Compound; Space group; Case; Theory; Remark; Result
V_O defect in amorphous InGaZnO4 generated with a cooling rate of 270 K/ps; -; mean over samples, Fermi level at the conduction band minimum, against ½O2; HISS; "a learned potential made the glass; not checked against measurements"; "min. E_f over sites (charge state +2) 3.02 eV; min. E_f over sites (charge state 0) 2.69 eV"
CH3 adsorbed on Al-terminated RuAl(100) precovered with 7.4 CH3 per nm²; -; 1.07 nm² cell; rev-vdW-DF2; the layer rearranges into a higher form than its reference, and a lower one may exist; "shortest C-Al distance (adsorbate C, surface Al) 2.00 Å; d(C–H) in the adsorbate 1.10 Å"
gas-phase dissociation SiH2(OMe)2 → SiH(OMe)2 + H; -; -; PBE0-D3(BJ)//ωB97X-D3(BJ); not checked against measurements; BDE at 0 K 3.81 eV
gas-phase ion-pair formation e⁻ + EtCOMe → CH3CHC(O)CH3⁺ (rearranged) + H⁻ + e⁻; -; parent molecule: 2-butanone; ωB97M-V//ωB97X-D3(BJ); not checked against measurements; 0 K thermochemical limit for the reaction 9.96 eV
Ta(NtBu)(NEt2)3 adsorbed on bare Ru(0001); -; coverage 0.63 per nm², intact; r²SCAN+rVV10; -; "q_ads (Bader, net) -0.28 e; change in surface work function due to the adsorbate -1.81 eV"
cubic Au; Fm-3m; coherent (111) twin boundary, under 3% compressive strain along the plane's normal, counting the work against that constant stress; RPBE on r²SCAN geometries; not checked against measurements; fault energy per unit area 30.3 mJ/m²
gas-phase reaction BiI → Bi + I; -; -; a collision-limit estimate on CCSD(T)//PBE0-D3(BJ); "not checked against measurements; spin-orbit coupling is treated only roughly"; "upper bound on log10(k∞/s⁻¹) at 200 °C -6.3; upper bound on log10(k∞/s⁻¹) at 300 °C -2.7; upper bound on log10(k∞/s⁻¹) at 400 °C -0.1"
compacted SiO2 glass; -; reaction Si-O + HF → Si-F + H-O of one molecule with one Si-O bond, at one 1.65 Å bond picked for a low transition state, with the attacked Si bonded to 4 O, and the leaving O to 2 Si at an angle of 124° to the bond, with the molecule beside it, before it reacts; r²SCAN+rVV10; the glass is a bond-switching model; "net charge on the attacked Si by Bader partitioning 3.27 e; leaving O Bader charge -1.62 e; q_Bader(F of the molecule) -0.81 e; AIM charge on the hydrogen atom being transferred 0.74 e"
heavily gallium-doped 3C-SiC (F-43m, doping concentration 1.5×10²¹ cm⁻³, 3.12% C-site substitution); -; periodic array of neutral dopants, at the undoped r2SCAN lattice, no spin-orbit coupling; LAK on r²SCAN geometries; "not checked against measurements; the valence band edge is ill-defined"; "energy shift on doping of the lowest component of the split valence band maximum in the majority-spin channel -0.308 eV; spectral weight, lowest split VBM level (majority spin) 71 %; dopant-induced shift ΔE of the second-lowest sublevel of the majority-spin valence-band edge 1.080 eV; majority-spin spectral weight of the second-lowest level of the split valence band edge 26 %"
noncentrosymmetric orthorhombic Pca2₁ polymorph of Hf0.5Zr0.5O2; -; (011) film at -1% biaxial strain, one quasi-random Hf16Zr16O64 cell; DFT (PBEsol); not checked against measurements; "average low-frequency dielectric constant at constant strain 23.5; out-of-plane static relative permittivity of the film, strain-clamped 25.3; average ion-clamped dielectric constant ε_∞ 5.34; static dielectric tensor component ε_11 at fixed strain, with 1 along the long axis a 20.5; static dielectric constant along b at fixed strain 26.2; κ along the polar axis c (static, fixed strain) 23.9"
Pt(MeCp)Me3 adsorbed on bare TiN(100); -; coverage 0.86 per nm², intact; rev-vdW-DF2; partly dissociated, with a bond stretched by over 18%; shortest adsorbate–surface Pt–Ti distance 2.41 Å
wurtzite GaN doped with 33.3% In on the cation sites; -; stress-free, one quasi-random Ga32In16N48 cell; r²SCAN+rVV10; not checked against measurements; "lattice constant a 3.295 Å; c-axis lattice parameter 5.349 Å"
gas-phase dissociative ionization e⁻ + TiF4(thf) → TiF4 + THF⁺ + 2 e⁻; -; thf: tetrahydrofuran; PBE0-D3(BJ)//ωB97X-D3(BJ); not checked against measurements; 0 K thermochemical limit for the reaction 9.72 eV
monoclinic ZrO2(010) between TiN(001) electrodes with 5.5 more O per nm²; -; "Ti atom (bonded to 3 O at 1.88 to 2.54 Å and 4 N at 1.97 to 2.38 Å; 2.4 Å from the defect's centre; in the electrode's outer plane) at an N vacancy (in the electrode's outer plane) in a stack"; LAK ΔSCF on r²SCAN geometries; "atoms' shifts narrowly missed their lab check; one small model of the interface; includes a wider rearrangement of the stack; atoms move off their sites"; "E_B(Ti 2p3/2) relative to E_F, calibrated to one measured peak 456.04 eV; Ti 2p binding energy shift with respect to the average peak position within the electrode without the defect 1.12 eV"
cubic AlIr; Pm-3m; free-standing (110) nanofilm (thickness 0.64 nm), 3 atomic layers, 300 K, current along [001]; PBEsol + non-self-consistent spin-orbit coupling on rescaled r²SCAN geometries; not checked against measurements; "ballistic conductance per unit width for a Fermi level shift of -0.2 eV 8.45 G₀/nm; ballistic conductance per unit width for a Fermi level shift of -0.1 eV 8.98 G₀/nm; ballistic conductance per unit width for a Fermi level shift of +0.1 eV 8.07 G₀/nm; ballistic conductance per unit width for a Fermi level shift of +0.2 eV 8.00 G₀/nm"
gas-phase dissociation InMe2(NEtMe) → InMe(NEtMe) + CH3; -; -; ωB97M-V//ωB97X-D3(BJ); not checked against measurements; BDE at 0 K 2.75 eV